## CuPSe (space group Pnma, #62)
r2SCAN meta-GGA results
volume per atom: 19.3 Å3/atom

## Zn7Mg24SrS32 (space group P-43m, #215)
r²SCANh results
theoretical band-gap energy (incl. SOC): 4.17 eV
crystallographic density Dx: 2.51 g cm⁻³
energy relative to competing phases: 53 meV atom⁻¹

## FeCoB2 (space group Pmn21)
r2SCAN meta-GGA results
ΔHf: -0.24 eV per atom

## AlGa10ZnZr4 (space group P4mm, #99)
DFT (PBEsol) results
shear modulus: 77 GPa
Young's modulus: 187 GPa

## (010) ZnHg2Te3 surface (space group Cc, #9)
r²SCAN+rVV10 results
remark: about 0.3 eV less on a face of like energy
electron affinity Eea calculated with a semilocal XC functional: 4.74 eV
VBM depth below vacuum (semi-local functional): 5.05 eV

## ScBiTe3 (space group Pnma, #62)
r²SCAN+rVV10 results
net spin moment: 0.00 Bohr magnetons per atom

## Pd4CdSi2 (space group P42/mnm)
r2SCAN meta-GGA results
bulk modulus K: 146 GPa

## In2ZnCu2S5 (space group Cm, #8)
DD-r²SCANH with spin-orbit coupling results
theoretical E_gap: 1.13 eV

## Na2Te2O7 (space group Imma, #74)
r2SCAN meta-GGA results
net spin moment: 0.00 Bohr magnetons per atom

## Sc2S3 (space group Fddd), Mn on Sc's site
r²SCAN, against HSE06's band edges results
position of the defect's donor level below E_CBM: 1.32 eV
acceptor level above the VBM: 1.21 eV
ionization energy of the deepest defect level, measured from the nearer band edge: 0.78 eV

## (010) V2FeSe5 surface (space group Cmcm, #63)
r²SCAN+rVV10 results
surface energy γ: 0.17 J/m2

## Gd11InAl20O48 (space group F222)
HSE06 hybrid DFT results
theoretical direct band gap: 5.89 eV
theoretical band-gap energy (incl. SOC): 5.87 eV

## Nb2Hf2C3 (space group C2/m, #12)
DFT (PBEsol) results
volume per atom: 13.1 Å3/atom

## La2ZnO4 (space group Pnma)
HSE06 hybrid DFT results
theoretical direct band gap: 4.40 eV

## Ga7Te10 (space group R32)
r²SCAN+rVV10 results
theoretical E_gap: 1.15 eV

## Al6Sr5 (space group P-6m2, #187)
r2SCAN meta-GGA results
net spin moment: 0.00 Bohr magnetons per atom

## Ir13Fe3 (space group Im-3m, #229)
r2SCAN meta-GGA results
crystallographic density Dx: 19.89 g cm⁻³
energy relative to competing phases: 20 meV atom⁻¹
cohesion energy: 6.73 eV per atom
density of states at the Fermi level: 0.80 per eV per atom

## MoLiS2 (space group P-1, #2)
r²SCAN+rVV10 results
ΔHf: -1.15 eV per atom

## Y2O2Te (space group I4/mmm)
HSE06 hybrid DFT results
theoretical direct band gap: 3.06 eV
theoretical band-gap energy (incl. SOC): 1.65 eV

## (001) distorted 1T-niobium ditelluride surface, slab: large
RPBE results
RPBE adsorption energy of H: 0.40 eV
RPBE adsorption energy of Cl: 0.07 eV
RPBE adsorption energy difference E_ads(H) − E_ads(Cl): 0.33 eV

## Cd2Mg2Te3Se (space group C2, #5)
r²SCAN+rVV10 results
Eb (hydrogenic donor): 32.8 meV
orbit radius of a donor electron in the hydrogenic model: 25.6 Å
effective static dielectric constant seen by a point charge: 8.6

## In6Ni4Dy (space group I-42m, #121)
r2SCAN meta-GGA results
crystallographic density Dx: 8.65 g cm⁻³
energy relative to competing phases: -5 meV atom⁻¹
density of states at the Fermi level: 0.28 per eV per atom

## CuSi (space group Immm, #71)
DFT (PBEsol) results
crystallographic density Dx: 5.56 g cm⁻³
energy relative to competing phases: 78 meV atom⁻¹
density of states at the Fermi level: 0.25 per eV per atom

## rutile titanium dioxide (space group P4_2/mnm, #136), K_i defect
r²SCAN, against HSE06's band edges results
position of the defect's donor level below E_CBM: 0.21 eV
ionization energy of the deepest defect level, measured from the nearer band edge: 0.21 eV